Task: estimate the LDA result for a neutral Al vacancy (site 3 of 4) in Al4N3P [Pm] (under +1.5% of biaxial strain in the (001) plane (on the ordered crystal's own axes), 32-atom cell, from the pure elements) (remark: doubtful: it includes the strain energy of another functional's geometry).
Answer: E_f 5.23 eV

Task: estimate the LDA result for a neutral N vacancy in willemite-II Si3N4 [I-43d] (28-atom cell, N-rich).
Answer: E_f 5.87 eV

Task: estimate the PBE result for a neutral Ge monovacancy (V_Ge) (next to 3 Ge and 1 Si) in Ge₄Si₃Sn [Pm] (supercell size: 32 atoms, reference: pure elements) (remark: doubtful).
Answer: E_f 0.79 eV

Q: What does r2SCAN give for a neutral Ni vacancy (site 2 of 3) in PtNiSi2 [Pm] (24-atom cell, from the pure elements)?
A: The E_f is 1.74 eV.

Q: What does PBEsol give for a neutral Cl interstitial (Clᵢ) in AsCa₃Cl₃ [Pm-3m] (supercell size: 28 atoms, reference: pure elements)?
A: The E_f is -0.45 eV.

Q: What does AM05 give for a neutral Li vacancy (site 1 of 2) in Li2TaNbO6 [R3] (40-atom cell, from the pure elements) (remark: doubtful: it includes the strain energy of another functional's geometry)?
A: The E_f is 5.07 eV.

Q: What does PBEsol give for a neutral Li vacancy (next to 4 Li, 3 Mg and 3 Si) in Li4CaMgSi2 [R3m] (32-atom cell, from the pure elements)?
A: The E_f is 0.48 eV.

Task: estimate the r2SCAN+rVV10 result for neutral Sb on the Pt site (Sb_Pt) in pyrite-type PtSb₂ (supercell of 24 atoms, under antimony-rich conditions) (remark: doubtful: it includes the strain energy of another functional's geometry).
Answer: E_f 1.48 eV